Within HSE06 on r2SCAN+rVV10 geometries, Pbca-Hf0.5Zr0.5O2 (antipolar orthorhombic polymorph) (epitaxially strained to the (011) plane of the polar phase at -1% biaxial strain, in its own lowest-energy orientation, single Hf16Zr16O64 SQS) (remark: not checked against measurements) is found to have a calculated electronic band gap of 5.70 eV.
Ru in the Σ11 (113) symmetric grain boundary with a [1-10] tilt axis in bcc Mo (replacing Mo, 1.01 solute atoms per nm²) was studied in LAK + Landauer transport (remark: the same calculation in r2SCAN missed its lab check on pure metals' clean boundaries; may not be converged), where its Δγ_GB (specific resistance change from the clean GB) equals 0.031 fΩ m², its specific resistance equals 0.941 fΩ m², its R̄ equals 52.5 % and its Landauer–Büttiker conductance per unit area equals 0.5581 ×10¹⁵ S/m².
the reaction Cu(CH3C(O)CHC(CH2)O)(P(CH3)3)* → Cu(P(CH3)3)* + CH3C(O)CHC(CH2)O* on Al/Cu-terminated η2-CuAl(001) (axes b < c < a) was studied in r2SCAN+rVV10//rev-vdW-DF2 (remark: this method puts whole depositions too far uphill; a bond is so stretched that an adsorbate may be little more than its pieces), where its reaction energy relative to isolated adsorbed species, without coadsorbate interactions equals -0.23 eV.
The recoil ejection of Si(OH)2 from the surface of trimethylsilylated amorphous SiO2 (2.1 OSiMe3 and 2.1 OH per nm²) (centre-of-mass kick of 17.43 eV on Si(OH)2 along the outward normal, anchored by 2 Si-O bonds, Si 4.83 Å under the highest atom, 1.45 nm² cell, 0 K, one trajectory, fragment defined as the kicked atoms plus attached ligands, excluding any that came off) was studied in r2SCAN molecular dynamics (remark: may be off, as the trajectory didn't conserve energy well; a learned potential made the glass), where its sphere-projected magnetic moment of the leaving fragment at 86.69 fs equals 0.00 μ_B, its sphere-projected magnetic moment of the leaving fragment at 110.51 fs equals 0.00 μ_B, its sphere-projected magnetic moment of the leaving fragment at 138.64 fs equals 0.00 μ_B, its sphere-projected magnetic moment of the leaving fragment at 182.37 fs equals 0.00 μ_B, its sphere-projected magnetic moment of the leaving fragment at 226.12 fs equals 0.00 μ_B and its sphere-projected magnetic moment of the leaving fragment at 284.26 fs equals 0.00 μ_B.
c-SrTiO3:H (Pm-3m) with H_O on 2.08% of O sites, 1.0×10²¹ cm⁻³ (neutral dopants on a regular lattice, r2SCAN cell of the dopant-free crystal, SOC off) was studied in TASK on r2SCAN geometries (remark: the same calculation in HSE06 missed its lab check), where its E_F − E_VBM equals 3.004 eV, its conduction-electron optical mass m_opt equals 0.799 m_e and its bare plasma energy equals 1.35 eV.
Ca diffusing by the vacancy mechanism in Mo3Al (Pm-3n, #223) (occupying the Mo lattice site, associated with a missing Mo atom) was studied in PBEsol on r2SCAN geometries (remark: the same calculation in r2SCAN missed its lab check; an upper bound), where its activation energy for diffusion with a frozen-in vacancy concentration equals 2.73 eV.
Within r2SCAN+rVV10//rev-vdW-DF2, the reaction 3 NiCp(NO)(g) + AlCl3(g) → Ni3Al(s) + 6 C2H2(g) + 3 CO(g) + 3/2 N2(g) + 3 HCl(g) (remark: this method missed its lab check, putting depositions too far uphill) is found to have a reaction energy (electronic) of 11.93 eV, a Δ_rG at 200 °C, p_i = 1 bar for every gas of 3.76 eV, a Δ_rG at 300 °C, p_i = 1 bar for every gas of 2.26 eV and a Δ_rG at 400 °C, p_i = 1 bar for every gas of 0.76 eV.
Within a mean-field microkinetic model on RPBE//rev-vdW-DF2 (worse than guessing on published processes), W thermal ALD on W(110) with WO2Cl2 as the precursor and H2 as the co-reactant (doses: 10 Pa for 2 s then 100 Pa for 10 s, with 5 s purges) (remark: this model missed its lab check; saturation is unsure, as dense layers rebuild the surface; no growth of W; that may be false, as this functional puts deposition too far uphill) is found to have a net growth per cycle (GPC) of W at 100 °C of 0.00 atoms/nm², a net growth per cycle (GPC) of W at 200 °C of 0.00 atoms/nm², a net growth per cycle (GPC) of W at 300 °C of 0.00 atoms/nm² and a net growth per cycle (GPC) of W at 400 °C of 0.00 atoms/nm².
Within spin-polarized r2SCAN+rVV10 on geometries relaxed without spin, a short-circuited TaN(111)/Hf0.5Zr0.5O2(001)/TaN(111) capacitor with a polar Pca2_1 film and Ta-terminated electrodes (8 cation planes thick, ordered alloy, rock-salt TaN strained to fit the film, abrupt single-domain model, polarization counted from cubic fluorite, with 1 O added for each outermost cation at its top interface, at the bottom electrode) (remark: the same calculation in r2SCAN+rVV10 missed its lab check; an electrode reconstructed; includes any change in the interface's bonding) is found to have an electron barrier with polarization pointing away from the electrode minus that with it pointing toward the electrode of -0.82 eV.
Within LAK on r2SCAN geometries, a Zn atom (bonded to 5 O; 2.84 Å from the defect) at an O vacancy holding two H (charge +2; as one H on metal and a hydroxyl; the missing O was bonded to 1 In, 2 Ga and 1 Zn; nearest metals Ga at 1.8 Å, Ga at 2.3 Å, In at 2.4 Å, Zn at 2.8 Å and Ga at 3.4 Å) in In-Ga-Zn oxide (amorphous, 2:3:1 metal atomic ratio) (remark: such values missed their lab check; a learned potential made the glass) is found to have a ⁶⁷Zn quadrupolar coupling constant C_Q of 22.4 MHz.
Within LAK on r2SCAN geometries, an O atom (bonded to 3 In and 1 Ga at 1.94 to 2.22 Å) in In-Ga-Zn oxide (amorphous, 3:2:1 metal atomic ratio) (defect-free, melt-quenched sample 5) (remark: such values missed their lab check; a learned potential made the glass) is found to have a nuclear quadrupole coupling constant C_Q of ¹⁷O of 2.51 MHz.
Zr on the Sc site in C-type Sc2O3 (on Sc bonded to 6 O at 2.12 Å on average, magnetization 0 μB per cell at charge +1 and 1 μB per cell at charge 0) was studied in r2SCAN (remark: one charge is never the lowest (negative U); such barriers missed their lab check, and real ones can be far lower), where its classical barrier to hole trapping by the defect in charge state 0, from configuration-coordinate curves equals 2.12 eV.
Cl on the Te site neighboring H at an interstitial site in zincblende CdTe (F-43m, #216) (charge 0, Cs symmetry, local vibrational mode: the 3rd highest of 4, a bend or wag of H across its bonds to Cd and Cd) was studied in r2SCAN, where its mode kinetic energy fraction on the defect H equals 0.99 and its angle of the mode eigenvector to a ⟨110⟩ axis at the defect's hydrogen atom equals 0 degrees.
Be interstitial migration in RhSi (Pnma, #62) (c > a > b) was studied in PBEsol on r2SCAN geometries (remark: not checked against measurements), where its migration energy in the (100) plane equals 1.70 eV, its E_m (3D) equals 1.91 eV and its solution energy at the highest saddle point, relative to bulk Be equals 2.07 eV.
Within r2SCAN+rVV10, the reaction Si-Si + NH3 → Si-NH2 + H-Si of one molecule with one Si-Si bond in x = 1.75 composition of a-SiOₓ modeled by Si40O70 (at the first-order saddle point, one 2.35 Å Si–Si bond taken as typical, attacked Si bonded to 3 O and 1 Si, leaving Si to 3 O and 1 Si angled at 102°, 103°, 132° from the bond) (remark: the glass is a bond-switching model; other bonds change too) is found to have a net atomic charge on the attacked Si (Bader) of 3.12 e, an atoms-in-molecules (AIM) net charge of the leaving silicon of 2.67 e, a net atomic charge of the molecule's N from Bader analysis of -1.46 e and a QTAIM charge of the transferred H atom of -0.31 e.
Mo in place of Ti at the (113) twin boundary in C54-phase TiSi2 (1.4 at./nm² of solute, a < b < c) was studied in LAK + Landauer transport (remark: the same calculation in r2SCAN missed its lab check on pure metals' clean boundaries; the solute hardly binds there; the solute's site lies off the boundary plane; may not be converged), where its Δγ_GB (specific resistance change from the clean GB) equals 0.25 fΩ m², its specific resistance equals 1.91 fΩ m², its R̄ equals 53.6 % and its Landauer–Büttiker conductance per unit area equals 0.2807 ×10¹⁵ S/m².
Within RPBE on r2SCAN geometries, Fe migration by the vacancy mechanism in RuTi (Pm-3m) (on Ru's site, paired with a vacancy of Ru) (remark: not checked against measurements) is found to have a solute–vacancy binding enthalpy at 0 K (positive when the pair is bound) of 0.05 eV.
Within r2SCAN+rVV10, InMe3 adsorbed on Ge(111), with one H on each top Ge atom (molecularly adsorbed at 0.80 per nm²) (remark: not checked against measurements; at best metastable, as a reacted form is lower in r2SCAN+rVV10) is found to have an electronic adsorption energy ΔE_ads, exothermic negative of -0.43 eV.
Within ωB97M-V/C-PCM//B3LYP-D4, the aqueous cleavage of the Si-B bond of SiF3-BH3⁻ (a cluster model of boron-doped silicon) by F⁻ (3 further explicit waters, etchant at 1 mol/L, associative path) (remark: this method missed its lab check; continuum solvation is poor at so high a charge) is found to have a Gibbs free energy of the reactant complex relative to the separated reactants at 25 °C of 46.4 kJ/mol, a ΔG‡(TS1) vs. separated reactants (Si–O formation + H transfer, 25 °C) of 94.6 kJ/mol, a relative free energy ΔG of the adduct IM1 at 25 °C (separated reactants taken as zero) of 87.3 kJ/mol, a relative Gibbs energy of TS2 (hydrogen transfer, 25 °C, separated reactants as zero) of 137.4 kJ/mol, a ΔG(separated reactants → adduct Int2) at 25 °C of 21.6 kJ/mol and a Gibbs energy of the third transition state relative to the separated reactants (Si-F forms and Si-B breaks, 25 °C) of 70.8 kJ/mol.
Within HSE06 (partly with r2SCAN force constants) + T-matrix and Boltzmann transport, C at an interstitial site in zincblende GaP (F-43m, #216) (charge state +1, 1 unpaired electron, free-carrier scattering neglected, defect concentration 1 × 10²⁰ cm⁻³) (remark: the same calculation in r2SCAN missed its lab check on dopants that give free carriers; the defect's scattering is probably a little low; leaves out scattering by the defect's spin or reorientation; from a small supercell, whose images affect the defect strongly) is found to have a phonon heat conductivity at a temperature of 200 K of 54.4 W/m·K, a phonon heat conductivity at a temperature of 400 K of 30.4 W/m·K and a phonon heat conductivity at a temperature of 600 K of 22.0 W/m·K.
Within HSE06 ΔSCF on r2SCAN+rVV10 geometries, a Hf atom (in C4H12HfN2; bonded to 2 N, and to 3 O of the surface) of the adsorbed product of the step Hf(NMe2)3* → Hf(NMe2)2* + NMe2* (earlier: Hf(NMe2)4 dissociates at its bond to NMe2) on bare non-crystalline InGaZnO4 (surface concentration Γ = 0.86 nm⁻²) (remark: its lab check passed, but had no case like this; one small patch, and a learned potential made the glass; its calibration, in a metal, may not carry over; the product may have lower forms; less sure for a transition metal in a compound) is found to have an E_B(Hf 4f7/2) (adsorbate-free surface E_vac = 0, calibrated to one experimental line) of 21.23 eV.
Within r2SCAN ΔSCF on r2SCAN+rVV10 geometries, an Al atom (bonded to O and 2 C, and to 2 Ni of the surface) of intact adsorbed AlMe2(OiPr) on NiSi(010) (clean surface, Pnma indexing, b = shortest axis) (surface concentration Γ = 0.44 nm⁻²) (remark: not checked against measurements; the thin slab distorts; the surface is metastable, as it has a lower form; at best metastable, as a reacted form is lower) is found to have a core-level Al 2p3/2 binding-energy shift (relative to Al bonded to O and 2 C in gaseous AlMe2(OiPr), after adding the adsorbate-free surface's work function) of -1.59 eV, an initial-state part of the Al 2p3/2 shift (relative to Al bonded to O and 2 C in gaseous AlMe2(OiPr), after adding the adsorbate-free surface's work function) of 1.12 eV and a final-state (screening) part of the Al 2p3/2 shift (relative to Al bonded to O and 2 C in gaseous AlMe2(OiPr), after adding the adsorbate-free surface's work function) of -2.71 eV.
Within HSE06, H at an interstitial site in amorphous In-Sn oxide (In:Sn = 5:1 at. ratio) (155-atom cell, configuration 3) (remark: a learned potential made the glass; the activation energy is too high, to judge by measurements on In-Ga-Zn oxides) is found to have a long-range migration enthalpy E_m from the ground-state site, q = +1 of 1.43 eV.
the transition state of the second step of aqueous silicon–nitrogen bond cleavage by HF in the silicon nitride model compound SiF3–NHSi(NH2)3 (3 further explicit waters, etchant at 1 mol/L, associative path; at this point: Si-O forms) was studied in B3LYP-D4/C-PCM, where its Si-N bond distance (bond to the leaving group) equals 1.751 Å, its imaginary-mode frequency ν_i (magnitude) equals 84 cm-1, its bond-forming Si–O distance equals 2.702 Å and its ∠(incoming group···central atom–leaving group) equals 82 degrees.